DFT results

r2SCAN+rVV10 gives an S vacancy with added 2 H near the interface of amorphous HfO2 on monolayer MoS2 (1.5 Å into the monolayer MoS2 from interface 1) (remark: one site in one model; the passivant doesn't stay bonded at the defect; its depth differs with its charge; not checked against measurements) a binding energy (positive if bound) relative to 2 separate atoms of interstitial H 0.2 Å into the amorphous HfO2 (Fermi level at the VBM of monolayer MoS2) of -0.36 eV and a binding energy (positive if bound) relative to 2 separate atoms of interstitial H 0.2 Å into the amorphous HfO2 (Fermi level at mid-gap of monolayer MoS2) of -0.36 eV.